DFT results

At the SevenNet-0 (machine-learned potential) level, Al3RuTa2 (P63/mmc) (remark: without LO-TO splitting) shows a top zone-centre optical mode of 475 cm⁻¹.

According to DFT-PBEsol, HfLaGe3 (P63/mmc) (remark: without LO-TO splitting) has a top zone-centre optical mode of 284 cm⁻¹.

According to SevenNet-l3i5 (machine-learned potential), CuYAs2 (I4/mmm) (remark: without LO-TO splitting) has a top zone-centre optical mode of 191 cm⁻¹.

According to DFT-PBEsol, Pd6Ag2B (Fm-3m) (remark: without LO-TO splitting) has a top zone-centre optical mode of 551 cm⁻¹.

At the SevenNet-l3i5 (machine-learned potential) level, IrCr5 (P4/mmm) (remark: without LO-TO splitting) shows a top zone-centre optical mode of 248 cm⁻¹.

At the rVV10 level, Ge4SSe2Te (Pm) (remark: without LO-TO splitting) shows a top zone-centre optical mode of 273 cm⁻¹.

According to DFT-PBEsol, CuY2Se (Cmcm) (remark: without LO-TO splitting) has a top zone-centre optical mode of 227 cm⁻¹.

At the SevenNet-l3i5 (machine-learned potential) level, Ni5Pt4Mn (P4/m) (remark: without LO-TO splitting) shows a top zone-centre optical mode of 228 cm⁻¹.